[HSE06 on r2SCAN geometries] amorphous InGaZnO4 of low density (5.53 g/cm³), In atom (neighbours O at 2.03, 2.11, 2.12, 2.28 and 2.32 Å; nearest metal Ga at 2.98 Å; 2.58 Å from the defect) at an O vacancy (charge +2; the missing O was bonded to 2 In and 2 Zn; nearest metals In at 2.0 Å, Zn at 2.5 Å, In at 2.6 Å, Zn at 3.1 Å and Zn at 3.3 Å) (remark: such values missed their lab check, which had only other elements; a learned potential made the glass; includes a lasting rearrangement of the glass): quadrupole coupling C_Q of ¹¹⁵In = 474 MHz, field-gradient asymmetry η = 0.07